Calculated properties

amorphous Ga-Zn oxide (Ga:Zn = 2:1), O atom (bonded to 3 Ga; 3.30 Å from the defect) at an O vacancy holding two H (charge +2; as one H on metal and a hydroxyl; the missing O was bonded to 3 Ga; nearest metals Ga at 1.6 Å, Ga at 2.0 Å, Ga at 2.3 Å, Zn at 3.1 Å and Ga at 3.2 Å) by DFT-r2SCAN (remark: not checked against measurements; a learned potential made the glass; without the cell's charged background, about 0.2 eV higher per unit of positive charge; with the core hole its sign may differ) => initial-state oxygen 1s core-electron binding energy minus its mean value in the film without defects 0.34 eV, defect-induced initial-state shift in the O 1s binding energy of the same atom 0.56 eV
amorphous 4:1:1 indium-gallium-zinc oxide, O atom (bonded to 4 In; 3.93 Å from the defect) at interstitial H (charge -1; as H on metal; nearest metals In at 1.9 Å, In at 2.1 Å, In at 2.9 Å, In at 3.0 Å and Zn at 3.4 Å) by DFT-r2SCAN (remark: not checked against measurements; a learned potential made the glass; usually not the lowest form at this charge; without the cell's charged background, about 0.2 eV higher per unit of positive charge; with the core hole its sign may differ) => initial-state oxygen 1s core-electron binding energy minus its mean value in the film without defects -0.20 eV, defect-induced initial-state shift in the O 1s binding energy of the same atom 0.11 eV
amorphous 1:3:2 indium-gallium-zinc oxide, O atom (bonded to 1 In and 2 Ga; 3.84 Å from the defect) at an O vacancy (charge 0; the missing O was bonded to 1 In, 1 Ga and 1 Zn; nearest metals Zn at 1.7 Å, In at 2.0 Å, Ga at 2.6 Å, Zn at 3.2 Å and Ga at 3.6 Å) by DFT-r2SCAN (remark: not checked against measurements; a learned potential made the glass; with the core hole its sign may differ) => initial-state oxygen 1s core-electron binding energy minus its mean value in the film without defects -0.85 eV, defect-induced initial-state shift in the O 1s binding energy of the same atom -0.24 eV
amorphous In-Ga-Zn oxide (In:Ga:Zn = 2:1:3), O atom (bonded to 2 In and 1 Zn; to 2 In and 2 Zn without the defect; 3.78 Å from the defect) at interstitial H (charge +1; as a hydroxyl; nearest metals Zn at 2.3 Å, Zn at 2.4 Å, Ga at 2.5 Å, In at 2.9 Å and In at 2.9 Å) by DFT-r2SCAN (remark: not checked against measurements; a learned potential made the glass; without the cell's charged background, about 0.2 eV higher per unit of positive charge; with the core hole its sign may differ) => initial-state oxygen 1s core-electron binding energy minus its mean value in the film without defects -0.36 eV, defect-induced initial-state shift in the O 1s binding energy of the same atom -0.04 eV
glassy InGaZnO4, O atom (bonded to 1 In and 2 Ga; to 1 In and 3 Ga without the defect; 2.52 Å from the defect) at an O vacancy (charge +2; the missing O was bonded to 2 In and 1 Ga; nearest metals Ga at 2.4 Å, In at 2.5 Å, In at 2.5 Å, Ga at 3.0 Å and Zn at 3.1 Å) by DFT-r2SCAN (remark: not checked against measurements; a learned potential made the glass; without the cell's charged background, about 0.2 eV higher per unit of positive charge; with the core hole its sign may differ) => initial-state oxygen 1s core-electron binding energy minus its mean value in the film without defects 0.79 eV, defect-induced initial-state shift in the O 1s binding energy of the same atom 0.34 eV
a-In-Zn-O (cation ratio In:Zn = 1:1), O atom (bonded to 4 In; 3.38 Å from the defect) at an O vacancy holding two H (charge +2; as one H on metal and a hydroxyl; the missing O was bonded to 3 In and 1 Zn; nearest metals Zn at 1.9 Å, In at 2.2 Å, In at 2.2 Å, In at 2.7 Å and Zn at 3.3 Å) by DFT-r2SCAN (remark: not checked against measurements; a learned potential made the glass; the structure isn't a minimum in HSE06; without the cell's charged background, about 0.2 eV higher per unit of positive charge; with the core hole its sign may differ) => initial-state oxygen 1s core-electron binding energy minus its mean value in the film without defects 0.06 eV, defect-induced initial-state shift in the O 1s binding energy of the same atom 0.22 eV
amorphous In-Ga-Zn oxide (In:Ga:Zn = 2:3:1), O atom (neighbours Ga at 1.88 Å (which has 5 O), Zn at 1.90 Å (4 O), In at 2.27 Å (5 O), Zn at 2.28 Å (5 O)), defect-free, quenched sample 1 by DFT-r2SCAN (remark: not checked against measurements; a learned potential made the glass) => initial-state oxygen 1s core-electron binding energy minus its mean value in the film without defects 0.04 eV
amorphous 3:1:2 indium-gallium-zinc oxide, O atom (bonded to 3 In and 1 Zn; 3.11 Å from the defect) at an O vacancy holding one H (charge -1; as H on metal; the missing O was bonded to 2 In and 2 Zn; nearest metals In at 1.3 Å, In at 1.7 Å, In at 2.8 Å, Zn at 3.8 Å and Ga at 3.8 Å) by DFT-r2SCAN (remark: not checked against measurements; a learned potential made the glass; metals trap two of the electrons, and in HSE06 such forms are almost never as stable as charge +1; without the cell's charged background, about 0.2 eV higher per unit of positive charge; with the core hole its sign may differ) => initial-state oxygen 1s core-electron binding energy minus its mean value in the film without defects -0.21 eV, defect-induced initial-state shift in the O 1s binding energy of the same atom -0.14 eV
amorphous 3:2:1 indium-gallium-zinc oxide, O atom (bonded to 2 In, 1 Ga and 1 Zn; to 1 In, 1 Ga and 1 Zn without the defect; 3.07 Å from the defect) at interstitial H (charge -1; as a hydroxyl; nearest metals Zn at 2.6 Å, Ga at 2.6 Å, In at 2.8 Å, Ga at 2.9 Å and Zn at 3.3 Å) by DFT-r2SCAN (remark: not checked against measurements; a learned potential made the glass; metals trap two of the electrons, and in HSE06 such forms are almost never as stable as charge +1; includes a lasting rearrangement of the glass; without the cell's charged background, about 0.2 eV higher per unit of positive charge; with the core hole its sign may differ) => initial-state oxygen 1s core-electron binding energy minus its mean value in the film without defects -0.06 eV, defect-induced initial-state shift in the O 1s binding energy of the same atom 0.06 eV
amorphous 2:2:1 indium-gallium-zinc oxide, O atom (bonded to 1 In, 1 Ga and 2 Zn; 3.01 Å from the defect) at interstitial H (charge -1; as H on metal; nearest metals Zn at 1.6 Å, In at 1.9 Å, In at 3.0 Å, Zn at 3.3 Å and Zn at 3.3 Å) by DFT-r2SCAN (remark: not checked against measurements; a learned potential made the glass; usually not the lowest form at this charge; includes a lasting rearrangement of the glass; without the cell's charged background, about 0.2 eV higher per unit of positive charge; with the core hole its sign may differ) => initial-state oxygen 1s core-electron binding energy minus its mean value in the film without defects 0.70 eV, defect-induced initial-state shift in the O 1s binding energy of the same atom 0.04 eV
a-In-Zn-O (cation ratio In:Zn = 1:2), O atom (bonded to 2 In and 2 Zn; to 3 In and 2 Zn without the defect; 3.39 Å from the defect) at an O vacancy holding two H (charge 0; as two H on metals; the missing O was bonded to 4 In; nearest metals In at 2.3 Å, In at 2.6 Å, In at 2.6 Å, In at 2.8 Å and Zn at 3.0 Å) by DFT-r2SCAN (remark: not checked against measurements; a learned potential made the glass; with the core hole its sign may differ) => initial-state oxygen 1s core-electron binding energy minus its mean value in the film without defects -0.07 eV, defect-induced initial-state shift in the O 1s binding energy of the same atom -0.33 eV
a-Ga-Zn-O (cation ratio Ga:Zn = 1:5), O atom (bonded to 1 Ga and 2 Zn; 3.77 Å from the defect) at interstitial H (charge +1; as a hydroxyl; nearest metals Zn at 2.4 Å, Zn at 2.6 Å, Zn at 2.6 Å, Zn at 3.0 Å and Ga at 3.0 Å) by DFT-r2SCAN (remark: not checked against measurements; a learned potential made the glass; without the cell's charged background, about 0.2 eV higher per unit of positive charge; with the core hole its sign may differ) => initial-state oxygen 1s core-electron binding energy minus its mean value in the film without defects -0.20 eV, defect-induced initial-state shift in the O 1s binding energy of the same atom 0.17 eV
amorphous 1:1:4 indium-gallium-zinc oxide, O atom (bonded to 1 In, 1 Ga and 1 Zn; 3.72 Å from the defect) at an O vacancy holding one H (charge -1; as H on metal; the missing O was bonded to 1 Ga and 2 Zn; nearest metals Zn at 1.6 Å, Zn at 1.7 Å, Zn at 2.1 Å, Zn at 2.2 Å and Zn at 3.3 Å) by DFT-r2SCAN (remark: not checked against measurements; a learned potential made the glass; it may ionize in a larger cell; metals trap two of the electrons, and in HSE06 such forms are almost never as stable as charge +1; includes a lasting rearrangement of the glass; without the cell's charged background, about 0.2 eV higher per unit of positive charge; with the core hole its sign may differ) => initial-state oxygen 1s core-electron binding energy minus its mean value in the film without defects -0.16 eV, defect-induced initial-state shift in the O 1s binding energy of the same atom 0.05 eV
amorphous 5:1:6 indium-gallium-zinc oxide, O atom (bonded to 3 In and 1 Zn; 2.74 Å from the defect) at interstitial H (charge -1; as H on metal; nearest metals In at 1.9 Å, Zn at 1.9 Å, Zn at 2.4 Å, In at 2.5 Å and Ga at 3.2 Å) by DFT-r2SCAN (remark: not checked against measurements; a learned potential made the glass; usually not the lowest form at this charge; without the cell's charged background, about 0.2 eV higher per unit of positive charge; with the core hole its sign may differ) => initial-state oxygen 1s core-electron binding energy minus its mean value in the film without defects 0.34 eV, defect-induced initial-state shift in the O 1s binding energy of the same atom -0.07 eV
amorphous In-Ga oxide (In:Ga = 2:1), O atom (bonded to 2 In and 1 Ga; 3.40 Å from the defect) at an O vacancy holding two H (charge +2; as one H on metal and a hydroxyl; the missing O was bonded to 3 In and 1 Ga; nearest metals In at 2.1 Å, Ga at 2.1 Å, In at 2.4 Å, In at 2.6 Å and In at 3.3 Å) by DFT-r2SCAN (remark: not checked against measurements; a learned potential made the glass; without the cell's charged background, about 0.2 eV higher per unit of positive charge; with the core hole its sign may differ) => initial-state oxygen 1s core-electron binding energy minus its mean value in the film without defects -0.11 eV, defect-induced initial-state shift in the O 1s binding energy of the same atom 0.01 eV
a-In-Ga-O (cation ratio In:Ga = 1:2), O atom (bonded to 2 In and 1 Ga; to 1 In and 2 Ga without the defect; 2.31 Å from the defect) at interstitial H (charge -1; as a hydroxyl; nearest metals Ga at 2.5 Å, In at 2.6 Å, Ga at 2.6 Å, In at 2.8 Å and Ga at 2.9 Å) by DFT-r2SCAN (remark: not checked against measurements; a learned potential made the glass; metals trap two of the electrons, and in HSE06 such forms are almost never as stable as charge +1; includes a lasting rearrangement of the glass; without the cell's charged background, about 0.2 eV higher per unit of positive charge; with the core hole its sign may differ) => initial-state oxygen 1s core-electron binding energy minus its mean value in the film without defects -0.35 eV, defect-induced initial-state shift in the O 1s binding energy of the same atom -0.74 eV
amorphous 2:1:1 indium-gallium-zinc oxide, O atom (bonded to 3 In and 1 Zn; 3.69 Å from the defect) at an O vacancy holding one H (charge -1; as H on metal; the missing O was bonded to 1 In and 2 Ga; nearest metals Ga at 1.9 Å, In at 2.0 Å, Ga at 2.7 Å, Zn at 3.1 Å and Zn at 3.3 Å) by DFT-r2SCAN (remark: not checked against measurements; a learned potential made the glass; it may ionize in a larger cell; metals trap two of the electrons, and in HSE06 such forms are almost never as stable as charge +1; without the cell's charged background, about 0.2 eV higher per unit of positive charge; with the core hole its sign may differ) => initial-state oxygen 1s core-electron binding energy minus its mean value in the film without defects -0.32 eV, defect-induced initial-state shift in the O 1s binding energy of the same atom 0.03 eV
amorphous Ga-Zn oxide (Ga:Zn = 5:1), O atom (bonded to 3 Ga; 3.75 Å from the defect) at an O vacancy (charge +2; the missing O was bonded to 2 Ga and 1 Zn; nearest metals Ga at 2.0 Å, Zn at 2.4 Å, Ga at 2.9 Å, Ga at 3.0 Å and Ga at 3.1 Å) by DFT-r2SCAN (remark: not checked against measurements; a learned potential made the glass; includes a lasting rearrangement of the glass; without the cell's charged background, about 0.2 eV higher per unit of positive charge; with the core hole its sign may differ) => initial-state oxygen 1s core-electron binding energy minus its mean value in the film without defects 0.73 eV, defect-induced initial-state shift in the O 1s binding energy of the same atom 0.05 eV
amorphous 10:1:1 indium-gallium-zinc oxide, O atom (bonded to 2 In and 1 Ga; 2.81 Å from the defect) at an O vacancy holding two H (charge +2; as one H on metal and a hydroxyl; the missing O was bonded to 2 In, 1 Ga and 1 Zn; nearest metals In at 2.1 Å, Zn at 2.2 Å, In at 2.2 Å, Ga at 2.4 Å and Ga at 3.7 Å) by DFT-r2SCAN (remark: not checked against measurements; a learned potential made the glass; without the cell's charged background, about 0.2 eV higher per unit of positive charge; with the core hole its sign may differ) => initial-state oxygen 1s core-electron binding energy minus its mean value in the film without defects 0.42 eV, defect-induced initial-state shift in the O 1s binding energy of the same atom 0.43 eV
amorphous 1:1:2 indium-gallium-zinc oxide, O atom (bonded to 2 In and 2 Zn; 3.26 Å from the defect) at interstitial H (charge -1; as H on metal; nearest metals Zn at 1.7 Å, In at 2.0 Å, Zn at 2.5 Å, Ga at 3.1 Å and Zn at 3.1 Å) by DFT-r2SCAN (remark: not checked against measurements; a learned potential made the glass; usually not the lowest form at this charge; without the cell's charged background, about 0.2 eV higher per unit of positive charge; with the core hole its sign may differ) => initial-state oxygen 1s core-electron binding energy minus its mean value in the film without defects 0.23 eV, defect-induced initial-state shift in the O 1s binding energy of the same atom 0.05 eV
amorphous 1:3:6 indium-gallium-zinc oxide, O atom (bonded to 1 Ga and 3 Zn; 2.75 Å from the defect) at interstitial H (charge -1; as a hydroxyl; nearest metals Ga at 2.4 Å, Zn at 2.5 Å, Zn at 2.6 Å, Zn at 2.7 Å and Ga at 2.9 Å) by DFT-r2SCAN (remark: not checked against measurements; a learned potential made the glass; metals trap two of the electrons, and in HSE06 such forms are almost never as stable as charge +1; includes a lasting rearrangement of the glass; without the cell's charged background, about 0.2 eV higher per unit of positive charge; with the core hole its sign may differ) => initial-state oxygen 1s core-electron binding energy minus its mean value in the film without defects 0.31 eV, defect-induced initial-state shift in the O 1s binding energy of the same atom -0.24 eV
amorphous In-Ga oxide (In:Ga = 3:1), O atom (neighbours In at 2.04 Å (which has 6 O), In at 2.06 Å (5 O), In at 2.07 Å (3 O); 3.63 Å from the defect) at an O vacancy (charge 0; the missing O was bonded to 4 In; nearest metals In at 1.8 Å, In at 2.2 Å, In at 2.3 Å, In at 2.4 Å and Ga at 3.6 Å) by DFT-r2SCAN (remark: not checked against measurements; a learned potential made the glass; with the core hole its sign may differ) => initial-state oxygen 1s core-electron binding energy minus its mean value in the film without defects -0.43 eV, defect-induced initial-state shift in the O 1s binding energy of the same atom -0.50 eV
amorphous 2:1:2 indium-gallium-zinc oxide, O atom (bonded to 1 In, 1 Ga and 1 Zn; 3.50 Å from the defect) at an O vacancy (charge 0; the missing O was bonded to 2 In and 2 Zn; nearest metals In at 2.0 Å, In at 2.2 Å, Zn at 2.6 Å, Zn at 3.1 Å and In at 3.7 Å) by DFT-r2SCAN (remark: not checked against measurements; a learned potential made the glass; it may ionize in a larger cell; with the core hole its sign may differ) => initial-state oxygen 1s core-electron binding energy minus its mean value in the film without defects -0.01 eV, defect-induced initial-state shift in the O 1s binding energy of the same atom 0.18 eV
glassy Ga2O3, O atom (bonded to 3 Ga; 3.29 Å from the defect) (the higher in shift of 2 such) at interstitial H (charge -1; as a hydroxyl; nearest metals Ga at 2.2 Å, Ga at 2.7 Å, Ga at 3.0 Å, Ga at 3.2 Å and Ga at 3.3 Å) by DFT-r2SCAN (remark: not checked against measurements; a learned potential made the glass; metals trap two of the electrons, and in HSE06 such forms are almost never as stable as charge +1; includes a lasting rearrangement of the glass; without the cell's charged background, about 0.2 eV higher per unit of positive charge; with the core hole its sign may differ) => initial-state oxygen 1s core-electron binding energy minus its mean value in the film without defects -0.01 eV, defect-induced initial-state shift in the O 1s binding energy of the same atom 0.03 eV